Calculated properties

According to r²SCAN+D3(BJ)-ATM, ordered W<sub>0.25</sub>Mo<sub>0.75</sub>S<sub>1.25</sub>Se<sub>0.75</sub> (#8) (remark: doubtful) has a conduction-band effective mass of 0.55 m_0.
According to r²SCAN, Ga2AlN3 (Imm2) (+2% uniaxial strain along [010]) has a conduction-band effective mass of 0.22 m_0.